Calculated properties

Formula & Space group & Functional & Result \\
\hline
Sn3V2S2Se8 & P3m1 & PBE+D3(BJ) & magnetic moment 0.15 μB/atom \\
RuFe3Sn4 & R3 & PET-OMat-S (machine-learned potential) & lowest zone-center optical phonon frequency (negative if imaginary) 68.11 cm⁻¹ \\